Simulation summary

SG4 run on Hf1 In1 Ti1 (No. 129) finished: average volume per atom = 21 Å³ per atom
HSE03 run on Mo2 S1 Se2 Te1 (No. 156), biaxial ε∥ = +1%, (0001) plane finished: calculated E_gap = 0.6 eV
PET-MAD-S 1.6 (machine-learned potential) run on Ag1 Nb4 Ru5 (No. 12) finished: formation energy = -0.1 eV atom⁻¹
PBEsol run on Cr1 Nb1 O6 Sr2 (No. 12), FM finished: Hill-averaged shear modulus GH = 59.37 GPa, Hill-averaged Young's modulus = 160.5 GPa, maximum local spin moment = 2.604 μ_B, Poisson's ratio (Hill) = 0.351, aggregate compressional wave velocity VP = 6.714 km s⁻¹, transverse wave speed cT in a polycrystalline solid = 3.215 km s⁻¹
optB88-vdW run on Pd3 S5 Se1 (No. 146) finished: density of states N(E) averaged over approximately EF ± 0.2 eV = 0.339 states/eV per atom
HSE06 run on As1 B2 P1 (No. 160), biaxially strained by +2.4% in the (101̄0) plane, cell otherwise fixed finished: calculated minimum vertical band gap = 3.446 eV, directionally averaged hole effective mass (harmonic mean) = 0.254 m_0
mBEEF run on Cs2MnF6 (P-3m1) (remark: doubtful) finished: electron band mass = 5.93 m_0
r²SCAN run on In2PSb (P-4m2), at 1.5 GPa (remark: doubtful) finished: density of states N(E) averaged over approximately EF ± 0.2 eV = 0.364 states/eV per atom
r²SCAN+rVV10+SOC run on Bi1 Li1 O6 Sc2 (No. 146), biaxial ε∥ = -1.5%, (0001) plane finished: average volume per atom = 12 Å³ per atom
mBEEF run on Al1 Na1 O6 Pb1 Sn1 (No. 146) finished: formation energy = -2.0 eV atom⁻¹
r²SCAN run on Ag3 Fr4 Na1 S4 (No. 12), external pressure of 4 GPa finished: longest Fr–neighbour distance in the first coordination sphere = 3.885 Å, relative volume change = -15.25 %
LDA run on ordered Sn₁.₅Si₁.₅P₄ (No. 6) (remark: doubtful: it includes the strain energy of another functional's geometry) finished: formation energy = 0.2 eV atom⁻¹